r2SCAN+rVV10 run on wurtzite Al₀.₆₇Sc₀.₃₃N(0001) film sandwiched between two Pt(111) electrodes under short-circuit boundary conditions, 8 cation planes thick, ordered alloy with zigzag chains of the rarer cation, fcc Pt strained to fit the film, abrupt single-domain model, polarized from bottom to top, with one added N atom in the layer of cation plane 4 from the bottom, one per 55 Å², neutral cell, planes counted from the interface that the polarization points away from (remark: not checked against measurements) finished: out-of-plane polar cation-anion offset in cation plane 1 = 0.47 Å, out-of-plane polar cation-anion offset in cation plane 2 = 0.56 Å, out-of-plane polar cation-anion offset in cation plane 3 = 0.56 Å, out-of-plane polar cation-anion offset in cation plane 4 = 0.52 Å, out-of-plane polar cation-anion offset in cation plane 5 = 0.48 Å, out-of-plane polar cation-anion offset in cation plane 6 = 0.48 Å
r2SCAN+rVV10 run on a shorted capacitor of wurtzite ZnO (0001) between O-ended IrO2(101) electrodes, 8 cation planes thick, rutile IrO2 strained to fit the film, abrupt single-domain model, planes counted from the interface that the polarization points away from (remark: not checked against measurements) finished: out-of-plane polar cation-anion offset in cation plane 1 = 0.60 Å, out-of-plane polar cation-anion offset in cation plane 2 = 0.61 Å, out-of-plane polar cation-anion offset in cation plane 3 = 0.60 Å, out-of-plane polar cation-anion offset in cation plane 4 = 0.60 Å, out-of-plane polar cation-anion offset in cation plane 5 = 0.60 Å, out-of-plane polar cation-anion offset in cation plane 6 = 0.60 Å
r2SCAN+rVV10 run on ferroelectric Pca2_1 ZrO₂(111) film sandwiched between Ru(0001) electrodes under short-circuit conditions, 6 cation planes thick, hcp Ru strained to fit the film, abrupt single-domain model, polarization counted from cubic fluorite, with 1/2 N added for each outermost cation at its top interface, polarized away from the top interface, planes counted from the interface that the polarization points away from (remark: not checked against measurements) finished: out-of-plane polar cation-anion offset in cation plane 1 = 0.18 Å, out-of-plane polar cation-anion offset in cation plane 2 = 0.17 Å, out-of-plane polar cation-anion offset in cation plane 3 = 0.17 Å, out-of-plane polar cation-anion offset in cation plane 4 = 0.17 Å, out-of-plane polar cation-anion offset in cation plane 5 = 0.17 Å, out-of-plane polar cation-anion offset in cation plane 6 = 0.22 Å
r2SCAN+rVV10 run on tetragonal BaTiO₃(001) thin film (space group P4mm) with platinum (001) top and bottom electrodes shorted together, 17 cation planes thick, ending in BaO, at -3% biaxial strain, fcc Pt strained to fit the film, abrupt single-domain model, planes counted from the interface that the polarization points away from (remark: not checked against measurements) finished: out-of-plane polar cation-anion offset in cation plane 1 = 0.52 Å, out-of-plane polar cation-anion offset in cation plane 2 = 0.26 Å, out-of-plane polar cation-anion offset in cation plane 3 = 0.25 Å, out-of-plane polar cation-anion offset in cation plane 4 = 0.25 Å, out-of-plane polar cation-anion offset in cation plane 5 = 0.26 Å, out-of-plane polar cation-anion offset in cation plane 6 = 0.25 Å
r2SCAN+rVV10 run on a shorted capacitor of wurtzite AlN (0001) between HfN(110) electrodes, 8 cation planes thick, rock-salt HfN strained to fit the film, abrupt single-domain model, planes counted from the interface that the polarization points away from (remark: not checked against measurements) finished: out-of-plane polar cation-anion offset in cation plane 1 = 0.59 Å, out-of-plane polar cation-anion offset in cation plane 2 = 0.56 Å, out-of-plane polar cation-anion offset in cation plane 3 = 0.57 Å, out-of-plane polar cation-anion offset in cation plane 4 = 0.57 Å, out-of-plane polar cation-anion offset in cation plane 5 = 0.57 Å, out-of-plane polar cation-anion offset in cation plane 6 = 0.57 Å